Calculated properties

Task: estimate the r2SCAN+SOC result for the (0 0 1) surface plane of Ag6 Au5 Ga1 in Immm, No. 71 (d_slab = 17.9 Å) (remark: doubtful: it includes the strain energy of another functional's geometry).
Answer: surface energy 1.03 J/m2

Q: What does HISS give for Se4 V1 Zr1 in P2/m, No. 10?
A: The computed band gap is 0.00 eV.

Task: estimate the DFT (r2SCAN) result for the point defect As_Sb (site 4 of 6) in Ga1 In5 Sb6 in Cm, No. 8 (substitution level 1/18).
Answer: substitution energy -0.24 eV

Q: What does vdW-DF3-opt1 give for the (11-20) surface plane of Al1 In1 La1 in P-6m2, No. 187 (d_slab = 11.9 Å) (remark: doubtful: it includes the strain energy of another functional's geometry)?
A: The surface energy is 1.14 J/m2.

Task: estimate the HSE03 result for the point defect Ru_Zn^0 in Ru1 Sn4 Zn1 in I4/mcm, No. 140 (24 atoms/cell).
Answer: density of states within about 0.4 eV of the Fermi level 0.241 states/eV per atom

Q: What does DFT-LDA give for a neutral Sn vacancy in SnSi6 in C2/m (42-atom cell, Sn-rich) (remark: doubtful: it includes the strain energy of another functional's geometry)?
A: The formation energy is 2.62 eV.

Task: estimate the HSE12s result for the point defect Li_Mg (site 1 of 2) in Ag1 Mg3 Pt12 in P4/mmm, No. 123 (substitution level 1/6).
Answer: density of states within about 0.4 eV of the Fermi level 0.606 states/eV per atom

Task: estimate the r2SCAN+D3(BJ)-ATM result for the point defect In_As^0 (site 2 of 5) in ordered In0.25Al0.75As in P-4m2, No. 115 (pure-element reservoirs, 32-atom supercell) (remark: doubtful: it includes the strain energy of another functional's geometry).
Answer: formation energy 2.80 eV

Task: estimate the BEEF-vdW result for the (0 1 0) surface plane of Ge1 Mn6 V5 in Cmmm, No. 65 (d_slab = 12.0 Å) (remark: doubtful: the result may owe much to the strain of another method's geometry).
Answer: magnetic moment 0.44 μB/atom

Task: estimate the vdW-DF2 result for the (110) surface of TiVCrMn in P4mm (6.1 Å film) (remark: doubtful: the cells may be in different spin or electronic states, so their differences needn't come from the stated change).
Answer: density of states within about 0.2 eV of the Fermi level 1.213 states/eV per atom

Q: What does DFT (r2SCAN) give for the (10-10) surface plane of As2 Ge1 Hf6 in P-62m, No. 189 (d_slab = 12.4 Å)?
A: The computed band gap is 0.00 eV.

Q: What does PET-OMAD-S+D3(BJ) (machine-learned potential) give for ordered Hg0.75Zn0.25Te in R3m, No. 160?
A: The volume is 31.7 Å³/atom.

Task: estimate the hybrid DFT (HSE06) result for the (0 1 0) surface plane of ordered PbSnSe0.5Te1.5 in C2/m, No. 12 (d_slab = 4.4 Å).
Answer: electron affinity 3.44 eV

Q: What does BLYP give for a neutral N vacancy (3-fold site) in BSiPN4 in R3 (56-atom cell)?
A: The net spin moment of the cell is 1 μB and the largest spin moment on one atom is 0.210 μB.

Task: estimate the DFT-LDA result for the point defect As_Ge (4-fold site) in Ca2 Ge3 In1 Ir4 in P-4m2, No. 115 (doped with 6.67% arsenic).
Answer: density of states within about 0.4 eV of the Fermi level 0.417 states/eV per atom

Task: estimate the HISS result for the (1 0 0) surface plane of F4 Fr2 Mg1 in I4/mmm, No. 139 (d_slab = 4.2 Å).
Answer: ionization potential 8.41 eV

Q: What does PBEsol+DMFT give for a thin film exposing the (110) face of Fe1 P4 (ca. 9 Å thick, outermost phosphorus exchanged for arsenic)?
A: The largest lasting moment of a d shell in the paramagnet is 0.020 μB and the largest instantaneous moment of a d shell is 1.564 μB.

Task: estimate the PET-OMAD-S (machine-learned potential) result for Au2 Cu3 Pd3 in Cmmm, No. 65 (remark: doubtful: the cell and its end members may not have kept one structure).
Answer: energy of mixing from Pd3Cu5 and Pd3Au5 in the Cmmm structure -10.98 meV/atom

Task: estimate the N12 result for the point defect Va_S^0 (site 2 of 2) in ordered In0.875Ga0.125Se0.75S0.25 in P3m1, No. 156 (pure-element reservoirs, 48-atom supercell) (remark: doubtful: it includes the strain energy of another functional's geometry).
Answer: formation energy 2.29 eV

Q: What does r2SCAN+rVV10 give for the point defect Cu_Te (4-fold site) in Ga2 Te5 in I4/m, No. 87 (substitution level 1/20)?
A: The net spin moment of the cell is 1 μB and the largest spin moment on one atom is 0.239 μB.

Q: What does PBEsol+DMFT give for the (0 1 0) surface plane of Ag2 Cr1 F8 Ga1 in Cmmm, No. 65 (d_slab = 3.8 Å)?
A: The largest lasting moment of a d shell in the paramagnet is 2.944 μB and the largest instantaneous moment of a d shell is 3.025 μB.

Task: estimate the DFT (r2SCAN) result for the (1 0 0) surface plane of In1 Mg1 Zr2 in I4/mmm, No. 139 (d_slab = 4.4 Å).
Answer: mean distance to the nearest neighbour 3.006 Å, distance between the film's outermost nuclei 2.482 Å and shortest distance between two atoms 2.999 Å

Q: What does vdW-DF3-opt2 give for the (100) surface of Sr2Zn3As2O2 in I4/mmm (8.1 Å film)?
A: The ionization potential is 3.99 eV.

Q: What does rev-vdW-DF2 give for the (1 1 0) surface plane of Sc4 Y1 in I4/mmm, No. 139 (d_slab = 7.0 Å)?
A: The density of states within about 0.2 eV of the Fermi level is 2.666 states/eV per atom.

Task: estimate the DFT (PBEsol) result for the (1 1 0) surface plane of Ir2 Ta1 Ti1 in P4/mmm, No. 123 (d_slab = 10.2 Å).
Answer: work function 4.55 eV

Q: What does B3PW91 give for Ge substituting for Zn (site 2 of 2) in 4H-ZnS in P63mc (1 in 16)?
A: The computed widest gap near the Fermi level is 2.214 eV and the computed gap between filled and empty levels is 2.214 eV.
When undoped ZnS (4H, P63mc) is measured, the band gap is 3.85 eV.

Task: estimate the SevenNet-l3i5 (machine-learned potential) result for the point defect Ru_Cd in zincblende CdSe in F-43m, No. 216 (substitution level 1/16).
Answer: substitution energy 2.49 eV

Task: estimate the DFT (PBEsol) result for the (11-20) surface plane of Ni1 O3 Pt1 in R-3, No. 148 (d_slab = 5.1 Å) (remark: not the ground state; doubtful).
Answer: work function 6.57 eV

Q: What does DFT-LDA give for the point defect Pt_Si in hexagonal YSi2 (substitution level 1/16) (remark: doubtful: it includes the strain energy of another functional's geometry)?
A: The substitution energy is -3.22 eV.

Task: estimate the DFT (r2SCAN) result for the (1 0 0) surface plane of ordered GaAs0.6Sb0.4 in I-4m2, No. 119 (d_slab = 4.1 Å).
Answer: surface energy 0.50 J/m2

Task: estimate the DFT (PBEsol) result for C4 Nb2 Ti1 W1 in R3m, No. 160 (remark: without LO-TO splitting).
Answer: highest zone-center phonon 679 cm-1

Q: What does DFT-LDA give for O1 Pb2 Ti3 V3 in P1, No. 1 (remark: doubtful: it includes the strain energy of another functional's geometry)?
A: The energy of mixing from Ti6Pb2O and V6Pb2O in the P-3m1 structure is -18.34 meV/atom.